Simulation summary

compound; case; functional; remark; removal energy (at the easiest site found, with any ligands taken from the surface) [eV]
Ge(111), with one H on each top Ge atom, after adsorbing 4.8 H per nm²; removal of one surface atom as GeH4(g), 1.25 nm² cell; r²SCAN+rVV10; "not checked against measurements; a rebuilt layer, which a real surface needn't reach; an upper bound"; 1.46